First-principles data

DFT-r2SCAN run on Ni3Ru deposited on SiO2 (remark: a learned potential made the glass) finished: WF_eff = 4.33 eV, electrode work function (WF) after interface cleavage = 4.47 eV, unrelaxed work of adhesion = 0.985 J/m^2
DFT-r2SCAN run on MgTa deposited on HfO2 (remark: a learned potential made the glass; this method failed a lab check: effective work function on HfO₂) finished: WF_eff = 3.24 eV
DFT-r2SCAN run on Al3Ga deposited on HfSiO4 (remark: a learned potential made the glass; this method failed a lab check: effective work function on HfO₂) finished: WF_eff = 4.02 eV
DFT-r2SCAN run on W3Hf deposited on ZrO2 (remark: a learned potential made the glass; this method failed a lab check: effective work function on HfO₂) finished: WF_eff = 3.94 eV
DFT-r2SCAN run on Ru3Ir on amorphous HfO2 (remark: a learned potential made the glass; this method failed a lab check: effective work function on HfO₂) finished: WF_eff = 4.46 eV
DFT-r2SCAN run on AuTc deposited on ZrO2 (remark: a learned potential made the glass; this method failed a lab check: effective work function on HfO₂) finished: WF_eff = 4.45 eV
DFT-r2SCAN run on BaIn on amorphous Al2O3 (remark: a learned potential made the glass; this method failed a lab check: effective work function on HfO₂) finished: WF_eff = 3.33 eV
DFT-r2SCAN run on Au3Si deposited on ZrO2 (remark: a learned potential made the glass; this method failed a lab check: effective work function on HfO₂) finished: WF_eff = 4.32 eV
DFT-r2SCAN run on GaPt deposited on ZrO2 (remark: a learned potential made the glass; this method failed a lab check: effective work function on HfO₂) finished: WF_eff = 4.23 eV
DFT-r2SCAN run on BeTi on amorphous ZrO2 (remark: a learned potential made the glass; this method failed a lab check: effective work function on HfO₂) finished: WF_eff = 3.79 eV
DFT-r2SCAN run on La3Al deposited on HfO2 (remark: a learned potential made the glass; this method failed a lab check: effective work function on HfO₂) finished: WF_eff = 3.33 eV
DFT-r2SCAN run on CdTi deposited on ZrO2 (remark: a learned potential made the glass; this method failed a lab check: effective work function on HfO₂) finished: WF_eff = 3.73 eV
DFT-r2SCAN run on AlNi deposited on ZrO2 (remark: a learned potential made the glass; this method failed a lab check: effective work function on HfO₂) finished: WF_eff = 3.89 eV
DFT-r2SCAN run on Co3Sr deposited on ZrO2 (remark: a learned potential made the glass; this method failed a lab check: effective work function on HfO₂) finished: WF_eff = 3.57 eV
DFT-r2SCAN run on Pd3Ba deposited on ZrO2 (remark: a learned potential made the glass; this method failed a lab check: effective work function on HfO₂) finished: WF_eff = 3.89 eV
DFT-r2SCAN run on Pb3Mo deposited on SiO2 (remark: a learned potential made the glass) finished: WF_eff = 3.88 eV, electrode work function (WF) after interface cleavage = 3.92 eV, unrelaxed work of adhesion = 0.041 J/m^2
DFT-r2SCAN run on HfSr deposited on HfO2 (remark: a learned potential made the glass; this method failed a lab check: effective work function on HfO₂) finished: WF_eff = 3.32 eV
DFT-r2SCAN run on Lu3Y on amorphous HfO2 (remark: a learned potential made the glass; this method failed a lab check: effective work function on HfO₂) finished: WF_eff = 3.38 eV
DFT-r2SCAN run on Ni3Ca deposited on ZrO2 (remark: a learned potential made the glass; this method failed a lab check: effective work function on HfO₂) finished: WF_eff = 3.64 eV
DFT-r2SCAN run on Tc3Si on amorphous Al2O3 (remark: a learned potential made the glass; this method failed a lab check: effective work function on HfO₂) finished: WF_eff = 4.28 eV
DFT-r2SCAN run on BiNi deposited on SiO2 (remark: a learned potential made the glass) finished: WF_eff = 4.07 eV, electrode work function (WF) after interface cleavage = 4.08 eV, unrelaxed work of adhesion = 0.033 J/m^2
DFT-r2SCAN run on IrLu deposited on HfO2 (remark: a learned potential made the glass; this method failed a lab check: effective work function on HfO₂) finished: WF_eff = 3.54 eV
DFT-r2SCAN run on In3Ca on amorphous Al2O3 (remark: a learned potential made the glass; this method failed a lab check: effective work function on HfO₂) finished: WF_eff = 3.45 eV
DFT-r2SCAN run on La3Si deposited on ZrO2 (remark: a learned potential made the glass; this method failed a lab check: effective work function on HfO₂) finished: WF_eff = 3.56 eV
DFT-r2SCAN run on Mg deposited on HfSiO4 (remark: a learned potential made the glass; this method failed a lab check: effective work function on HfO₂) finished: WF_eff = 3.62 eV
DFT-r2SCAN run on Co3Ni on amorphous Al2O3 (remark: a learned potential made the glass; this method failed a lab check: effective work function on HfO₂) finished: WF_eff = 4.44 eV
DFT-r2SCAN run on Hf3V deposited on Al2O3 (remark: a learned potential made the glass; this method failed a lab check: effective work function on HfO₂) finished: WF_eff = 3.60 eV
DFT-r2SCAN run on Ti3Fe deposited on HfO2 (remark: a learned potential made the glass; this method failed a lab check: effective work function on HfO₂) finished: WF_eff = 3.52 eV
DFT-r2SCAN run on Sn3Al deposited on HfO2 (remark: a learned potential made the glass; this method failed a lab check: effective work function on HfO₂) finished: WF_eff = 3.82 eV
DFT-r2SCAN run on AuRu on amorphous HfO2 (remark: a learned potential made the glass; this method failed a lab check: effective work function on HfO₂) finished: WF_eff = 4.76 eV
DFT-r2SCAN run on Bi3Co deposited on HfSiO4 (remark: a learned potential made the glass; this method failed a lab check: effective work function on HfO₂) finished: WF_eff = 4.32 eV
DFT-r2SCAN run on Mg deposited on HfO2 (remark: a learned potential made the glass; this method failed a lab check: effective work function on HfO₂) finished: WF_eff = 3.23 eV